Calculated properties

Within rev-vdW-DF2, the reaction MoBr4* → MoBr3* + Br* on Mo(110) precovered with 5.3 Br per nm² (1.12 nm² cell) (remark: this method missed its lab check on clean surfaces' barriers; it may split as it lands; the barrier may be too high, as the path starts above the reactants' lowest state; no saddle, and the path may rise further) is found to have a ΔE_max of the proposed path vs. adsorbed reactant of 0.45 eV.